Calculated properties

GW (G₀W₀@r2SCAN) gives Li₃As(0001) (P6₃/mmc) (film 3.9 angstroms in thickness) a theoretical band gap Eg of 2.64 eV.

r2SCAN meta-GGA gives Mn₁₀Ge₃Si₃ (P-62m) an a-axis lattice constant of 7.064 angstrom and a lattice parameter c of 4.911 angstrom.